Simulation summary

* Ru in place of one Co atom in the top plane of the ferromagnetic Co(0001) surface: BEEF-vdW on rescaled rev-vdW-DF2 geometries (remark: the same calculation in rev-vdW-DF2 missed its lab check on pure metals) Ru-on-Co substitutional formation energy E$_{form}$ with chemical potentials from the elemental solids (Co ferromagnetic) 0.56 eV, E$_{segr}$ from a like site at 4.0 Å depth to this site (negative if exothermic) -0.14 eV
* individual Al atom on a free-standing 1H-MoSe$_{2}$ membrane with a single-atom Mo vacancy: r²SCAN+rVV10 (remark: this method missed its lab check) maximum binding energy over all sites, relative to the free atom (positive = bound) 7.18 eV, formation energy at the most stable site, referenced to bulk Al -3.44 eV, relative energy of the deepest site (zero: adatom on pristine sheet) -5.81 eV
* Ga$_{2}$O$_{3}$ in the amorphous phase, O atom (bonded to 3 Ga; 3.78 Å from the defect) at interstitial H (charge +1; as a hydroxyl; nearest metals Ga at 2.4 Å, Ga at 2.5 Å, Ga at 3.0 Å, Ga at 3.3 Å and Ga at 3.4 Å): HSE06 on r²SCAN geometries (remark: such values missed their lab check; a learned potential made the glass) ¹⁷O quadrupole coupling constant (C_Q) 4.69 MHz
* amorphous 1:2:1 indium-gallium-zinc oxide, O vacancy holding one H (charge 0; as H on metal; the missing O was bonded to 1 In, 2 Ga and 1 Zn; nearest metals Ga at 1.7 Å, In at 1.8 Å, Ga at 2.1 Å, Zn at 2.6 Å and Zn at 3.6 Å): HSE06 on r²SCAN geometries (remark: not checked against measurements; a learned potential made the glass; this form is never the stable one in HSE06) standard deviation of the full EPR spectrum due to In, Ga and H hyperfine splittings 161.9 mT, overall ESR hyperfine broadening from In, Ga and H nuclei (standard deviation σ, single dominant nucleus excluded) 57.9 mT, spin PR (fraction of the ~170-atom supercell) 0.048
* gaseous YCl3(SMe2), name: trichloro(dimethyl sulfide)yttrium: ωB97M-V//ωB97X-D3(BJ) (remark: not checked against measurements; spin-contaminated; not a one-electron transition, so may not be a spectrum's first strong band) vertical detachment energy of the anion (weakly bound fragments) 4.87 eV
* (2×1) Ge(100) with Cl on every dimer atom, one each, etch step (*Ge)2GeCl2 + HCl(g) → (*Ge)GeCl3 + *GeH (HCl breaking the Ge-Ge back bond; once the site has reacted with 1 HCl), cell area 1.28 nm²: rev-vdW-DF2//r²SCAN+rVV10 (remark: not checked against measurements; includes the strain of a crowded layer) adsorption energy before reaction (negative if bound) -0.17 eV, reaction energy ΔE$_{r}$ from the isolated reactants to the product -0.08 eV
* reaction Ru(CH2CHCHCH2)(PhEt)* → Ru(PhEt)* + CH2CHCHCH2* on Ru(0001) precovered with 10.1 H per nm², 1.59 nm² cell, PhEt: ethylbenzene: r²SCAN+rVV10//rev-vdW-DF2 (remark: the same calculation in rev-vdW-DF2 missed its lab check on clean surfaces' barriers; the barrier may be far too high, as the path may not begin at the reactant's lowest pose; the search may have missed a lower arrangement of the layer; the saddle is mainly another motion than the bond's breaking) activation energy from the adsorbed reactant 1.84 eV, apparent activation energy relative to the gas-phase reactant -1.45 eV, change in transition-state energy from the clean surface, with both energies relative to the gas 2.00 eV
* layer of SiO$_{2}$ on top of Si$_{3}$N$_{4}$, Si atom (bonded to 4 N at 1.71 to 2.03 Å; 2.7 Å from the defect's centre; 2.1 Å into the amorphous Si3N4 from the interface) at an O vacancy (charge +2; 0.4 Å into the amorphous Si3N4 from the interface) in a stack: HSE06 ΔSCF (remark: atoms' shifts narrowly missed their lab check; one small model of the interface; the frozen core made Si's shifts 12% too large in test molecules) core-level shift (CLS) of Si 2p from its mean binding energy inside the pristine (defect-free) amorphous Si$_{3}$N$_{4}$ 2.05 eV